{"formula": "gas-phase silylation reaction MoOCl₄ + SiHCl₃ → MoO(SiCl₃)Cl₃ + HCl", "xc": "r2SCAN-D4//ωB97X-D3(BJ)", "remark": "not checked against measurements", "enthalpy change from reactants to products at 298 K [kJ/mol]": 57.3}
{"formula": "Pca2_1 ZrO₂:(La,Al) with 3.12% La and 3.12% Al on the cation sublattice and 1.56% charge-compensating V_O on the O sublattice", "case": "fully relaxed Zr₃₀LaAlO₆₃ supercell, one special quasi-random structure", "xc": "r2SCAN+rVV10", "remark": "not checked against measurements", "a-axis length [Å]": 5.270, "b-axis lattice constant [Å]": 5.047, "lattice parameter c [Å]": 5.100}
{"formula": "180°-twisted (antiparallel) HfS₂ bilayer whose stacking slides from AbC AcB to AbC BaC", "case": "biaxially strained by +2%, stacking written from the bottom layer up, anion sites capitalized", "xc": "LDA", "remark": "not checked against measurements", "shear-type domain boundary energy (Frenkel-Kontorova) [eV/nm]": 0.627, "formation energy of a tensile domain wall within the FK model [eV/nm]": 0.952, "width of a tensile domain wall in the Frenkel–Kontorova model [nm]": 7.44}
{"formula": "gaseous Mg(NHMe)2", "case": "name: bis(methylamido)magnesium", "xc": "PBE0-D3(BJ)//ωB97X-D3(BJ)", "remark": "not checked against measurements", "vertical ionisation energy (VIE) [eV]": 7.44, "adiabatic ionization energy (AIE) [eV]": 7.37, "adiabatic electron affinity (AEA) [eV]": 0.41, "vertical detachment energy of the anion [eV]": 0.93}
{"formula": "exchange reaction GeCl₄(g) + SiH₂Cl₂(g) → GeHCl₃(g) + SiHCl₃(g)", "xc": "transition-state theory with Eckart tunneling on ωB97M-V//ωB97X-D3(BJ)", "remark": "not checked against measurements", "log10 of the per-collision reaction probability at 100 °C in the high-pressure limit": -29.1, "log10 of the per-collision reaction probability at 200 °C in the high-pressure limit": -24.1, "log10 of the per-collision reaction probability at 300 °C in the high-pressure limit": -20.9, "log10 of the per-collision reaction probability at 400 °C in the high-pressure limit": -18.6}
{"formula": "phosphorus on Mo sites in the tetragonal MoSi₂(110) / Ti-terminated TiN(111) coincidence interface", "case": "1 solute per 0.71 nm², 4:9 surface unit cell match, twist angle 0.1°, TiN strain 0.9% and 0.6%", "xc": "r2SCAN", "remark": "not checked against measurements; an idealized interface, with no sites tried inside the TiN", "lowest segregation energy, referenced to a substitutional site in bulk MoSi₂ (negative values favour segregation) [eV]": -4.00}
{"formula": "a perfect crystal of C11b WSi2", "case": "pulled normal to (101) at 0 K with the lateral lattice held and no shear, in its smallest cell, which allows no slip, tension positive", "xc": "PBEsol", "normal stress at 30% strain [GPa]": 38.8}
{"formula": "amorphous In-Ga-Zn oxide (In:Ga:Zn = 4:2:3)", "case": "Zn atom (bonded to 4 O; 3.89 Å from the defect) at interstitial H (charge -1; as H on metal; nearest metals In at 1.8 Å, In at 2.0 Å, Ga at 2.8 Å, Zn at 3.3 Å and Zn at 3.4 Å)", "xc": "HSE06 on r2SCAN geometries", "remark": "such values missed their lab check; a learned potential made the glass; usually not the lowest form at this charge; includes a lasting rearrangement of the glass", "⁶⁷Zn C_Q [MHz]": -26.5}
{"formula": "amorphous oxide with a metal composition of In:Ga:Zn = 5:1:6", "case": "O atom (bonded to 2 In and 1 Zn; to 1 In and 2 Zn without the defect; 2.61 Å from the defect) at interstitial H (charge -1; as H on metal; nearest metals Zn at 1.7 Å, Zn at 1.7 Å, Zn at 1.8 Å, In at 2.9 Å and Zn at 3.3 Å)", "xc": "r2SCAN", "remark": "such values missed their lab check; a learned potential made the glass; usually not the lowest form at this charge; includes a lasting rearrangement of the glass", "NQCC C_Q for ¹⁷O [MHz]": 3.43, "asymmetry parameter η of the electric field gradient tensor": 0.48}
{"formula": "Ga₂O₃ (amorphous)", "case": "O atom (bonded to 3 Ga; 2.23 Å from the defect) at an O vacancy (charge +2; the missing O was bonded to 3 Ga; nearest metals Ga at 2.2 Å, Ga at 2.3 Å, Ga at 2.7 Å, Ga at 3.3 Å and Ga at 3.8 Å)", "xc": "r2SCAN", "remark": "such values missed their lab check; a learned potential made the glass", "NQCC C_Q for ¹⁷O [MHz]": 6.99, "asymmetry parameter η of the electric field gradient tensor": 0.34}
{"formula": "polar orthorhombic (Pca21) HfO2 with Y on 6.25% of the cation sites and Nb on 6.25% of the cation sites", "case": "(001) film at +2% biaxial strain, one quasi-random Hf28Y2Nb2O64 cell, single domain, axis 1 the long one and 3 along the polarization as counted from fluorite", "xc": "LDA", "remark": "not checked against measurements", "clamped-film piezoelectric coefficient d33,f along the film normal [pm/V]": -6.01}
{"formula": "gas-phase elimination of atomic bromine from SnFBr₂⁺ yielding SnFBr⁺", "xc": "ωB97M-V//ωB97X-D3(BJ)", "remark": "not checked against measurements", "fragmentation energy at 0 K [eV]": 2.62}